Simulation summary

compound & space group & theory & mean interatomic distance between sulfur and its 4 nearest neighbouring atoms [Å] & mean interatomic distance between oxygen and its 4 nearest neighbouring atoms [Å] \\
\hline
Lu₄Te₃SO₃ & C2 & r2SCAN meta-GGA & 2.580 & 2.316 \\